Formula	Method	Remark	Rate per path of hopping along the step's foot (25 °C) [s⁻¹]	Rate per path of hopping along the step's foot (100 °C) [s⁻¹]	Rate per path of hopping along the step's foot (250 °C) [s⁻¹]	Rate per path of hopping along the step's foot (400 °C) [s⁻¹]
single Sn adatom at a close-packed step of Cu(100)	transition-state theory on r2SCAN+rVV10	this method missed its lab check on barriers	2.5e+08	1.5e+09	1.2e+10	3.6e+10